Calculated properties

| Crystal | Symmetry | Theory | Remark | Energy of mixing from Cd2SeS and Cd2TeSe in the Pmc21 structure [meV/atom] |
|---|---|---|---|---|
| Cd8Te3Se4S | #8 | HSE12 | doubtful: it includes the strain energy of another functional's geometry | 11.71 |